Ag5ZnGa2 (Pbam)
functional: r2SCAN
volume per atom: 16.6 Å^3/atom

Ag₂InAsSe₄ (P1)
functional: r²SCAN+rVV10
volume per atom: 22.7 Å^3/atom